Calculated properties

hybrid DFT (HSE06) predicts that trigonal CaTlSbBr6 (space group P312) has a theoretical bandgap of 3.27 eV.

DFT (r2SCAN) predicts that tetragonal Mg2Cd3Te5 (space group I-4m2) (remark: without LO-TO splitting) has an ω_max(Γ) of 278 cm^-1.

hybrid DFT (HSE06) gives tetragonal TaGeSb (space group P4/nmm) (remark: without LO-TO splitting) an ω_max(Γ) of 245 cm^-1.

DFT (r2SCAN) predicts that orthorhombic Ag2SnSSe2 (space group Cmc21) has a heat of formation of -0.30 eV per atom.

r2SCAN+rVV10 gives Co3Ge (space group I4/mmm) a DOS within ~0.2 eV of EF of 0.879 states/eV per atom, an average Fermi velocity of 2.747 10⁵ m/s, a spin polarisation in the vicinity of the Fermi level of -52.34 % and a largest on-site spin moment of 1.666 Bohr magnetons.

hybrid DFT (HSE06) gives tetragonal LuCo2Ge2 (space group I4/mmm) (-3% uniaxial strain along [001]) an average volume per atom of 14.8 A^3/atom.

r2SCAN+rVV10 predicts that monoclinic Lu4Si3GeO14 (space group Pm) has a heat of formation of -3.34 eV per atom.

MACE-MPA-0 (machine-learned potential) predicts that orthorhombic Al2NP (space group Pmm2) has a shear modulus (VRH average) of 54.85 GPa, a modulus of elasticity (Hill average) of 142.1 GPa, a Poisson's ratio (Voigt–Reuss–Hill average) of 0.296, a Vickers hardness (empirical model) of 8.282 GPa, a polycrystalline P-wave velocity of 8.255 km/s and a transverse acoustic velocity vT in polycrystalline form of 4.446 km/s.